Calculated properties

crystal	symmetry	system	functional	remark	result	measured
hexagonal Cu2ZrSn	P6_3/mmc, no. 194	interstitial carbon atom	r2SCAN	-	single-atom carbon binding energy in the host -1.29 eV; effective volume of one added carbon atom 15.9 Å3; change in the cell's net magnetic moment due to a single carbon interstitial 0.00 μB	-
monoclinic CaLaMnFeO6	Pc, no. 7	-	r2SCAN+U	-	density 5.66 g cm⁻³; energy above the lowest-energy combination of other phases -16 meV/atom	-
monoclinic K2WO4	C2/m, no. 12	(100) surface	r2SCAN+rVV10	-	surface energy per unit area 0.4 J/m^2	-
rhombohedral Sc8C3NCl4	R-3m, no. 166	no spin	r2SCAN	-	formation energy -1.5 eV/atom	-
orthorhombic Cu3PS4	Pmn2_1, no. 31	neutral copper vacancy	r2SCAN	-	vacancy-induced Δμ_tot 0.00 μB	-
monoclinic NaGeSbTe3	Cm, no. 8	-	r2SCAN+rVV10	-	density 5.54 g cm⁻³; energy above the lowest-energy combination of other phases 29 meV/atom; atomisation energy per atom 2.92 eV/atom	Ge0.5Na0.5Sb0.5Te1.5 (alloy, cubic, Fm-3m): density 5.64 g/cm³ (X-ray density, metastable, quenched)
trigonal Rb16K7AgRh8Cl48	P-3m1, no. 164	-	HSEsol	-	atomic volume 32 Å^3/atom	-
orthorhombic Tl2Cu2GeSe4	Fmm2, no. 42	(010) surface	r2SCAN+rVV10	about 1.1 eV more on a face of like energy	depth of the conduction band minimum below the vacuum level in semilocal DFT 3.54 eV; semilocal ionization energy 3.77 eV	-
cubic W24Mo7Sn	Fm-3m, no. 225	(311) surface	PBEsol	-	surface energy per unit area 3.6 J/m^2	-
Ca2AlGe2	Ibam	-	r2SCAN	-	net spin moment 0.0 μB per atom	-
rhombohedral MgTiN2	R-3m, no. 166	-	PBEsol	-	theoretical min. direct gap 1.43 eV	-
trigonal PtS2	P-3m1, no. 164	-	HSE06	-	theoretical E_gap 2.4 eV	PtS2 (phase not stated): band gap 1.03 eV (indirect)
rhombohedral Cs2Pd2Cd	R-3m, no. 166	-	r2SCAN+rVV10	-	net spin moment 0.1 μB per atom	-
hexagonal AgCuGa2O4	P-6m2, no. 187	(11-20) surface	r2SCAN	-	r2SCAN E_ads(H2, molecular) -0.10 eV	-
Ba23Sr8ScO32	P4/mmm	-	r2SCAN0	-	theoretical E_gap 0.0 eV	-
monoclinic Mn5Si3O12	C2/c, no. 15	-	r2SCAN	the magnetic order is undecided	largest atomic magnetic moment 4.34 μB; spontaneous magnetization 1.30 T	-